Calculated properties

Q: What does DFT-r2SCAN give for ScNi2Sn3 [I4/mmm]?
A: The density of states at the Fermi level is 0.49 per eV per atom.

Q: What does r²SCAN+rVV10 give for AgIrBr6 [C2/m]?
A: The shortest Ir–Br bond length is 2.46 angstrom and the shortest Ag–Br bond length is 2.57 angstrom.